DFT results

r²SCAN+rVV10 gives ordered Ge0.75Si0.25 (space group P-6m2) (-1% [0001] uniaxial strain) a calculated minimum direct energy gap of 0.501 eV.

r2SCAN predicts that TaNb2Sb3 (tantalum niobium antimonide) (space group Cm) has a volume per atom of 21.2 Å3/atom.

MACE-MPA-0 (machine-learned potential) gives GeSb2Te4 (space group I-4m2) a volume per atom of 32.1 Å3/atom.

PBEsol gives NbP (niobium phosphide) (space group I4_1md) (at a pressure of 2.5 GPa) a lowest optical phonon frequency at Γ (imaginary shown as negative) of 184.0 1/cm.